BSE on r²SCAN run on GaAlN2 (Pna21) finished: linear dichroism in N K-edge XAS = 2.17 Mb, energy of the first N K-edge peak below the conduction band minimum (BSE) = -1.1 eV